Simulation summary

HSE06+rVV10 on r²SCAN+rVV10 geometries run on one Sb atom on free-standing pristine graphene (remark: the same calculation in r2SCAN+rVV10 missed its lab check) finished: binding energy at the most stable site, relative to the free atom (positive = bound) = 0.19 eV, ETS − E_free atom for penetration through the sheet = 11.75 eV
r2SCAN meta-GGA run on m-zirconium oxide, phosphorus interstitial finished: shortest P–O bond length, q = +5 = 1.52 Å, shortest P–O bond length, q = +3 = 1.59 Å, shortest P–O bond length, q = +1 = 1.71 Å, shortest P–O bond length, q = -1 = 1.75 Å, shortest P–Zr bond length, q = -3 = 2.44 Å
B2GP-PLYP-D3(BJ)//ωB97X-D3(BJ) run on gaseous MoBr4, name: molybdenum tetrabromide (remark: the singlet is spin-contaminated, so the true gap is probably about twice this) finished: electronic energy of the singlet state with respect to the triplet state = 0.34 eV
ωB97M-V/SMD//B3LYP-D4 with 12 explicit outer waters run on the aqueous half-reaction [Te(OH)6] + 2 e⁻ ⇌ [TeO2(OH)2]²⁻ + 2 H2O (remark: the method's mean absolute error on like measurements is 0.19 V) finished: standard-state reduction potential referenced to SHE = 0.37 V
DFT (PBEsol) run on Ta (Im-3m), jump of one solute W atom into a neighboring Ta vacancy, 2.86 Å jump with fractional vector 0.5, 0.5, 0.5 (remark: not checked against measurements) finished: activation barrier for the jump = 1.07 eV
rev-vdW-DF2 run on a single Mg adatom on bare tetragonal W2N(001), of the β-Mo2N type (remark: the surface is metastable, as it has a lower form) finished: d_min(adatom–N) at the saddle point of the lowest-energy hopping path = 2.74 Å, saddle-point height over the outermost atom of the clean surface, lowest-energy hopping path = 2.11 Å, net atomic charge from Bader analysis at the saddle of the easiest hop = 0.78 e, adatom spin moment magnitude (Hirshfeld) at the lowest-barrier hopping saddle point = 0.00 μB
HSE06 hybrid DFT run on c-boron monophosphide, chromium-on-boron substitution (remark: less sure for a partly filled d or f shell; this method missed its lab check) finished: (+1/0) donor level above the valence band = 0.76 eV, (+1/0) donor level below the conduction band = 1.20 eV, (0/-1) acceptor level above the valence band = 1.57 eV, (0/-1) acceptor level below the conduction band = 0.39 eV
rev-vdW-DF2 run on a parallel bilayer of BN in Ab Ab stacking, at +2% biaxial strain, sites lettered from the bottom, anions in capitals (remark: not checked against measurements; sensitive to the choice of valence shells) finished: energy relative to Ab Bc stacking = 27.98 meV per unit cell, vdW gap d_vdW (atomic plane to atomic plane) = 3.584 Å
ωB97M-V//ωB97X-D3(BJ) run on gas-phase DEA pathway from GeH3(SH) to the fragment anion SH⁻ and its neutral counterpart GeH3 (remark: not checked against measurements) finished: thermochemical threshold at 0 K = 1.01 eV
HISS run on F_i in low-density a-InGaZnO4 (ρ = 5.53 g/cm³), Fermi level at the conduction band minimum, against ½F2 (remark: a learned potential made the glass; not checked against measurements) finished: site-to-site standard deviation of the formation energy in charge state -1 = 0.38 eV
RPBE run on Ir self-diffusion along the Σ3 (112)[1-10] symmetric tilt grain boundary in fcc Ir (remark: the same calculation in r2SCAN missed its lab check) finished: vacancy formation energy of Ir = 1.36 eV, energy of formation of an Ir self-interstitial = 3.74 eV
ωB97X-D3(BJ) run on gaseous SnCl2(OH)⁺, singlet, cation of: dichloro(hydroxo)tin finished: shortest centre–ligand Sn–Cl bond distance = 2.210 Å, largest Sn–Cl separation between centre and ligand = 2.220 Å, Sn–O separation = 1.884 Å, θ(Cl–Sn–Cl) = 123 deg, smallest angle subtended at tin by its chlorine and oxygen neighbours = 116 deg, θ_max(Cl–Sn–O) = 122 deg
RPBE run on a single Sb adatom on Mo(110) (remark: not checked against measurements) finished: energy of adsorption from the free atom (negative for stable adsorption) = -4.126 eV
ωB97M-V//ωB97X-D3(BJ) run on gas-phase dissociative ionization e⁻ + nPrSH → CH2CH2SH⁺ (rearranged) + CH3 + 2 e⁻, parent molecule: 1-propanethiol (remark: not checked against measurements) finished: thermochemical threshold at 0 K = 10.41 eV
ωB97M(2)//PBE0-D3(BJ) run on gas-phase reaction Ti(NMe2)4(py) → Ti(NMe2)4 + pyridine, py: pyridine (remark: not checked against measurements) finished: DH_298 (bond dissociation enthalpy) = 32.8 kJ/mol
HSE06-D3//r²SCAN+rVV10 run on HCl on α-SiO2(0001) (quartz) with 9.7 F/nm², coverage 0.70 per nm², intact (remark: not checked against measurements) finished: binding energy to the surface (negative if bound) = -0.20 eV
PBEsol on r²SCAN geometries run on cubic cobalt disilicide (Fm-3m, no. 225), nickel diffusion by exchange with a vacancy, on Co's site, paired with a vacancy of Co (remark: not checked against measurements; an upper bound; activation energies built on it missed their lab check) finished: migration barrier in all three dimensions = 2.63 eV, energy of the highest solute–vacancy exchange transition state above the lowest-energy solute–vacancy pair = 2.41 eV
HSE06 on r²SCAN+rVV10 geometries run on 5-layer stack of GaS in AbbA BccB AbbA BccB AbbA stacking, sites lettered from the bottom, anions in capitals (remark: not checked against measurements) finished: M-point conduction-band minimum (CBM) measured from the upper-surface vacuum level = -3.700 eV, contribution of layer 1 from the bottom to the conduction band minimum = 2 %, contribution of layer 2 from the bottom to the conduction band minimum = 27 %, contribution of layer 3 from the bottom to the conduction band minimum = 42 %, contribution of layer 4 from the bottom to the conduction band minimum = 27 %, contribution of layer 5 from the bottom to the conduction band minimum = 2 %
PBE0-D3(BJ)//ωB97X-D3(BJ) run on gas-phase reaction e + Rh(NH2)(OAc)2 → Rh(NH2)(OAc) + OAc⁺ + 2e with rearrangement of the cation (remark: not checked against measurements) finished: thermochemical threshold at 0 K = 10.90 eV
r²SCAN+rVV10//rev-vdW-DF2 run on CH3CH* dissociation to CH3* + CH* on Mo5Si3(110)-Si (remark: not checked against measurements) finished: surface reaction energy ΔE, each adsorbate in its own cell = -0.16 eV
r2SCAN meta-GGA run on Ta at the coincidence interface of Cu(111) with Ta-terminated WC-type TaN(0001), one solute atom per 0.66 nm², matched at 4:3 surface cells, rotated by 30°, TaN strained by -0.6% and -0.6% (remark: this method missed its lab check; an idealized interface, with no sites tried inside the TaN; the host has moments that may be an artifact; the conductor would break within itself first) finished: Rice-Wang ΔW_sep per solute, solute retained on the cleaved TaN surface (< 0 embrittling) = 0.75 eV, change in ideal work of separation per unit area on solute segregation, solute remaining on the TaN surface = 0.18 J m-2
transition-state theory on r²SCAN+rVV10 run on a-HfO2 with a surface OH coverage of 6.7 per nm², reaction O-H* + Hf(NMe2)4 → O-Hf(NMe2)3* + HNMe2 (Hf(NMe2)4 = tetrakis(dimethylamido)hafnium) at a full inhibitor layer of methoxytrimethylsilane (bound by SiMe3(OMe) + H* → SiC3H9* + CH4O; 2.5 per nm²), 1.19 nm² cell, gas at 10 Pa (remark: not checked against measurements; a surface atom is drawn up, over an unknown barrier; one patch of a glass that a learned potential made; the top may be a constrained point on the way into the layer; with estimated vibrations) finished: Arrhenius activation energy of the surface reaction starting from the adsorbed state at 250 °C = 1.54 eV, lg(A/s⁻¹) for the forward reaction of the adsorbed reactant, T = 250 °C = 9.8, lg(k/s⁻¹) for the reaction starting from the adsorbed state, 250 °C = -5.1, log10(k_−1/s⁻¹) for the reverse step at 250 °C = 5.4, log10 of the reaction probability per impingement at T = 250 °C = -16.7
scalar-relativistic LDA run on single gas-phase pair of neutral Cd and Ta atoms, lowest electronic state found, relative to the separate atoms (remark: not checked against measurements) finished: V(r = 0.9 Å) = 410.6 eV, V(r = 1 Å) = 253.8 eV
r²SCAN with spin–orbit coupling + Boltzmann transport with a constant relaxation time run on BaPd4B (Pnma), r2SCAN structure, axes b < a < c (remark: the same calculation in r2SCAN missed its lab check on Hall coefficients for a constant mean free path; the mean Hall coefficient's sign depends on the scattering that is assumed; so anisotropic that a polycrystal's value can lie far from the mean) finished: normal Hall coefficient at 295 K (low field along a, negative for n-type conduction) = 11.8 ×10⁻¹⁰ m³/C, weak-field ordinary Hall coefficient at 295 K with the magnetic field along the b axis = -5.34 ×10⁻¹⁰ m³/C, ordinary weak-field Hall coefficient at 295 K with the field along the c axis (negative for electron-like carriers) = -8.49 ×10⁻¹⁰ m³/C, orientationally averaged weak-field ordinary Hall coefficient at 295 K = -0.690 ×10⁻¹⁰ m³/C
rev-vdW-DF2 run on TaNCl3* + H* → TaNCl2* + HCl* on the N-terminated ε-TaN(10-11) surface (remark: this method missed its lab check; probably too high; only an estimate, as no saddle converged; a reactant or product has no intact minimum) finished: activation barrier from reactants adsorbed at infinite separation = 3.07 eV
DFT-LDA run on cation-codoped polar orthorhombic ZrO2 containing La (12.5% of cation sites) and Nb (12.5% of cation sites), stress-free, one quasi-random Zr24La4Nb4O64 cell, single domain, axis 1 the long one and 3 along the polarization as counted from fluorite (remark: not checked against measurements; uncertain, as one strain is very soft) finished: 33 component of the piezoelectric strain tensor d = -3.1 pm/V, 31 component of the piezoelectric strain tensor d = -5.0 pm/V, 32 component of the piezoelectric strain tensor d = -2.7 pm/V, 15 component of the piezoelectric strain tensor d = -3.2 pm/V, 24 component of the piezoelectric strain tensor d = 19.4 pm/V
DFT (PBEsol) run on chlorine at the Σ27 (115)[1-10] symmetric tilt boundary in face-centered cubic copper, one solute atom per 1.00 nm² (remark: only its sign in r2SCAN was checked against measurements) finished: solute-induced change in the work of separation per solute atom in the Rice-Wang model, lowest-energy site on either fracture surface (negative = embrittling) = -3.45 eV
PBE0-D3(BJ) run on the gas-phase reaction Mo(OH)5 → Mo(OH)4 + OH (remark: not checked against measurements) finished: DH_298 (bond dissociation enthalpy) = 346.2 kJ/mol, reaction entropy at 298 K and 1 bar = 174 J/(mol K)
r²SCAN-D4//ωB97X-D3(BJ) run on gaseous Co(O)H2⁻, triplet, anion of: dihydridooxocobalt (remark: a ground state's spin is unsure) finished: electronic energy of the quintet relative to the triplet = 0.12 eV
harmonic transition-state theory on r²SCAN+rVV10//rev-vdW-DF2 run on the reaction SiH3* → SiH2* + H* on Si-terminated NbSi2(10-12) (remark: the same calculation in rev-vdW-DF2 missed its lab check on barriers) finished: log₁₀ of the forward rate constant kf (s⁻¹) at 200 °C = 11.9, log₁₀ of the forward rate constant kf (s⁻¹) at 300 °C = 12.1, log₁₀ of the forward rate constant kf (s⁻¹) at 400 °C = 12.3, lg(k_rev/s⁻¹) at 300 °C, site-normalised, unit coverages = 8.2
r²SCAN+rVV10 run on AlMe2Cl adsorbed on fluorinated bixbyite Y2O3(111), with 3.1 bridging F per nm², coverage 0.52 per nm², intact finished: slab deformation energy = 0.47 eV, deformation energy of the adsorbate = 0.80 eV, adsorbate-surface interaction energy E_int at the adsorbed geometry = -4.30 eV, nonlocal vdW term of the adsorption energy = -0.38 eV
DFT (PBEsol) run on zinc-blende Al0.75Sc0.25N co-doped with 2.08% Zn on the cation sublattice and 2.08% O on the anion sublattice, stress-free, one quasi-random Al35Sc12ZnN47O cell (remark: not checked against measurements) finished: cell parameter a = 4.496 Å